First-principles data

## Y2PdInSn4 in P4/mmm
revPBE results
electronic density of states near the Fermi level (within about 0.2 eV): 0.478 states/eV per atom

## SrAl4 in I4/mmm
r²SCAN+D3(BJ) results
remark: doubtful
electronic density of states near the Fermi level (within about 0.2 eV): 0.220 states/eV per atom

## Pb2BiTaO6 in P4/mmm
DFT-LDA results
electronic density of states near the Fermi level (within about 0.2 eV): 0.181 states/eV per atom

## AgCuN in P-6m2
GGA-PBEsol results
electronic density of states near the Fermi level (within about 0.2 eV): 0.401 states/eV per atom
⟨vF⟩: 5.262 10⁵ m/s

## Sr2FeNbO6 in P4/mmm, +4.5% equibiaxial strain in (110)
GGA-PBEsol results
electronic density of states near the Fermi level (within about 0.2 eV): 0.241 states/eV per atom
spin polarisation of the electronic states near the Fermi level: -45.55 %
largest atomic spin magnetic moment: 3.287 Bohr magnetons
E_strain: 35.67 meV atom⁻¹
average in-plane stress (tensile positive): 9.876 GPa

## RhCuAl2 in Fm-3m
GGA-PBE results
electronic density of states near the Fermi level (within about 0.2 eV): 0.360 states/eV per atom
⟨vF⟩: 8.372 10⁵ m/s
Hill-averaged shear modulus GH: 49.88 GPa
VRH Young's modulus: 135.2 GPa
C11: 180.3 GPa
C12: 144.0 GPa

## Hf2CN in C2/m
vdW-DF-cx results
electronic density of states near the Fermi level (within about 0.2 eV): 0.227 states/eV per atom

## CaIn2Si2 in P4mm, under uniaxial strain of +0.5% in the [001] direction
PBE+D4 results
electronic density of states near the Fermi level (within about 0.2 eV): 0.168 states/eV per atom
E_strain: 0.102 meV atom⁻¹
axial stress under uniaxial loading (tensile positive): 0.281 GPa

## CaFe2PAs in I4mm, uniaxially strained by -3% along [100], zero transverse strain
DFT-LDA results
electronic density of states near the Fermi level (within about 0.2 eV): 0.504 states/eV per atom
E_strain: 11.95 meV atom⁻¹
axial stress under uniaxial loading (tensile positive): -8.598 GPa

## PtB in P6_3/mmc
DFT-LDA results
electronic density of states near the Fermi level (within about 0.2 eV): 0.477 states/eV per atom
⟨vF⟩: 5.526 10⁵ m/s

## FePtB2 in Pmc2_1
GGA-PBEsol results
remark: doubtful: the average over energy may be far from the value at the Fermi level itself, and can even change the other way
electronic density of states near the Fermi level (within about 0.2 eV): 0.433 states/eV per atom

## CoZnO2 in P3m1
GGA-PBE results
remark: not the ground state; doubtful
electronic density of states near the Fermi level (within about 0.2 eV): 0.360 states/eV per atom
spin polarisation of the electronic states near the Fermi level: -95.90 %

## TiVSi4 in F222, external pressure of 1.5 GPa
r²SCAN results
electronic density of states near the Fermi level (within about 0.2 eV): 0.309 states/eV per atom

## C11b WSi2, -3.6% (001) biaxial strain, out-of-plane dimension fixed
GGA-PBEsol results
electronic density of states near the Fermi level (within about 0.2 eV): 0.092 states/eV per atom
E_strain: 68.12 meV atom⁻¹
average in-plane stress (tensile positive): -24.50 GPa

## TiWCo4 in F-43m, +2.25% biaxial strain in the (111) plane
GGA-PBE results
electronic density of states near the Fermi level (within about 0.2 eV): 1.635 states/eV per atom
spin polarisation of the electronic states near the Fermi level: -21.96 %
largest atomic spin magnetic moment: 0.712 Bohr magnetons
E_strain: 15.84 meV atom⁻¹
average in-plane stress (tensile positive): 9.072 GPa

## AgInOS in P3m1
r²SCAN results
electronic density of states near the Fermi level (within about 0.2 eV): 0.390 states/eV per atom
⟨vF⟩: 2.811 10⁵ m/s

## Sn3Ge5 in P-43m
r²SCAN results
electronic density of states near the Fermi level (within about 0.2 eV): 0.030 states/eV per atom

## rock-salt HfN, -0.5% equibiaxial strain in (001)
GGA-PBEsol results
electronic density of states near the Fermi level (within about 0.2 eV): 0.298 states/eV per atom
⟨vF⟩: 11.00 10⁵ m/s
E_strain: 1.373 meV atom⁻¹
average in-plane stress (tensile positive): -3.768 GPa

## Ni2Ge in P6_3/mmc, external pressure of 15 GPa
rVV10 results
electronic density of states near the Fermi level (within about 0.2 eV): 0.559 states/eV per atom

## InAlCO in P3m1
LAK results
remark: doubtful: the average over energy may be far from the value at the Fermi level itself, and can even change the other way
electronic density of states near the Fermi level (within about 0.2 eV): 0.080 states/eV per atom

## Ni2AgSn in Fm-3m, uniaxially strained by +3% along [111], zero transverse strain
GGA-PBEsol results
electronic density of states near the Fermi level (within about 0.2 eV): 0.572 states/eV per atom
⟨vF⟩: 6.072 10⁵ m/s
E_strain: 9.027 meV atom⁻¹
axial stress under uniaxial loading (tensile positive): 6.520 GPa

## HfZr2CN2 in I4mm
r²SCAN results
electronic density of states near the Fermi level (within about 0.2 eV): 0.241 states/eV per atom

## BiRuO3 in R3c
TPSS results
electronic density of states near the Fermi level (within about 0.2 eV): 0.635 states/eV per atom

## murashkoite (FeP), +3% equibiaxial strain in (010)
vdW-DF-C09 results
remark: doubtful
electronic density of states near the Fermi level (within about 0.2 eV): 0.202 states/eV per atom